1. Hf3La4O12 (P-1, No. 2): r2SCAN atomisation energy per atom including spin-orbit effects 7.29 eV atom⁻¹
2. AlPO4 (C2, No. 5): r2SCAN bulk-to-shear modulus ratio 0.66, longitudinal sound velocity 4.04 km/s, shear sound velocity 2.86 km/s, mean sound velocity vm 3.10 km/s, Debye temperature 365 K, minimum lattice contribution to the thermal conductivity 0.85 W/(m K) [observed: AlPO4 (α-quartz type, P3121): longitudinal speed of sound 5.29 km/s (298 K, Hill average from single-crystal constants, ultrasonic pulse), transverse speed of sound 3.55 km/s (298 K, Hill average from single-crystal constants, ultrasonic pulse), Debye temperature 492.5 K (298 K, from elastic constants, ultrasonic pulse)]